Simulation summary

Compound	Symmetry	Case	Functional	Remark	H2O dissociation TS energy (r2SCAN) [eV]
NbRh	P4/mmm	(101) surface	DFT-r2SCAN	on (101), O next to Nb, H to Nb and Rh, at a higher saddle than the lowest, with the bond at 1.14 Å	-0.671
(110)-oriented YFe4Al8 surface	I4/mmm, no. 139	-	DFT-r2SCAN	on the Fe side of (110), nearest to Fe, at a higher saddle than the lowest, with the bond at 1.28 Å	-0.29